Cu incorporated on the Si sublattice in 4H-silicon carbide (4H polytype, charge -2, spin 1/2, on the hexagonal site of Si, about Cs symmetry, nucleus: C with 4 Si at 1.88 to 1.90 Å, 4.76 Å from the atom with the most spin, mean of 4 alike) was studied in DD-PBE0 on HSE06 geometries, where its isotropic ¹³C hyperfine coupling constant equals 3.32 MHz, its b(¹³C) (where A∥ = a + 2b) equals 1.03 MHz and its Voronoi spin population of the atom equals 0.008 electrons.

Within r2SCAN on HSE06 geometries, a vacancy of C in C (Fd-3m) (charge -2, spin 1, about C3v symmetry, nucleus: C with 3 C at 1.49 to 1.50 Å, with the most spin, mean of 3 alike) (remark: in a test radical the isotropic part was over 25% off the all-electron value) is found to have an isotropic ¹³C hyperfine coupling constant of 149 MHz and a b(¹³C) (where A∥ = a + 2b) of 28.6 MHz.

C on N's site next to a vacancy of N in β-Si3N4 (P63/m) (charge +1, spin 1/2, on the N site with 3 Si at a mean 1.74 Å and the N site with 3 Si at a mean 1.74 Å, about C1 symmetry, nucleus: C with 3 Si at 1.82 to 1.85 Å, part of the defect and with the most spin) was studied in HSE06 (remark: this charge is never the stable one), where its isotropic ¹³C hyperfine coupling constant equals 65.0 MHz, its b(¹³C) (where A∥ = a + 2b) equals 66.7 MHz, its Voronoi spin population of the atom equals 0.783 electrons, its s-orbital spin population in the atom's PAW sphere equals 0.022 electrons and its site-projected net spin of p character (PAW sphere) equals 0.374 electrons.